r²SCAN+rVV10 predicts that a surface Mo atom (bonded to 2 O, H and 10 Mo; 1.1 Å below the adsorbate-free surface's top heavy atom; one of 3 alike) beside reacted trisilylamine (split into H6NSi3 (on Mo and O) and 3 × H (on Mo)) on Mo(110) surface with a 1/2 ML (2×1) oxygen overlayer in threefold sites (areal coverage of 0.89 per square nanometer) (remark: other products may be lower) has a shortest bond length Mo-O of 2.01 Å, a longest bond length Mo-O of 2.06 Å, a bond length Mo-H of 2.06 Å, a shortest bond length Mo-Mo of 2.61 Å and a longest bond length Mo-Mo of 3.22 Å.